DFT results

Be3Nb (R-3m, No. 166) was studied in LAK, where its N(E) within ~0.4 eV of E_F equals 0.257 states/eV per atom.